Computed values

At the r²SCAN level, RuTiCa₂O₆ in P2₁/c shows a shear modulus of 97 GPa and a modulus of elasticity in tension of 250 GPa.
According to r²SCAN, SnLa₂O₅ in Pnma has a shear modulus of 52 GPa and a modulus of elasticity in tension of 138 GPa.
According to r²SCAN, In₂Pt₂Sc in P3̄m1 has a shear modulus of 50 GPa and a modulus of elasticity in tension of 133 GPa.
At the r²SCAN level, Zr₃Y₄O₁₂ in P1̄ shows a shear modulus of 81 GPa and a modulus of elasticity in tension of 210 GPa.
At the r²SCAN level, ZrCu₄Te₄ in P4̄3m shows a shear modulus of 27 GPa and a modulus of elasticity in tension of 69 GPa.
According to r²SCAN, Hf2CuGa3 in P3m1 has a shear modulus of 79 GPa and a modulus of elasticity in tension of 197 GPa.
According to r²SCAN, OsTi₃B₄ in Amm2 has a shear modulus of 198 GPa and a modulus of elasticity in tension of 473 GPa.
According to r²SCAN, PtNi₄La in Cmmm has a shear modulus of 69 GPa and a modulus of elasticity in tension of 180 GPa.